DFT results

Compound  Space group  Theory  Remark  Result
GaAlIn2Se6  R3, rhombohedral  DFT-PBE  doubtful  density of states within about 0.2 eV of the Fermi level 0.015 states/eV per atom
Ni2IrPtSi4  Pm, monoclinic  revPBE  -  density of states within about 0.2 eV of the Fermi level 0.284 states/eV per atom
CuSbS2  R3m, rhombohedral  DFT-r2SCAN  -  density of states within about 0.2 eV of the Fermi level 0.557 states/eV per atom; mean Fermi velocity 4.650 10⁵ m/s
Ti2NBr  P-6m2, hexagonal  MS2  -  density of states within about 0.2 eV of the Fermi level 0.588 states/eV per atom; mean Fermi velocity 2.708 10⁵ m/s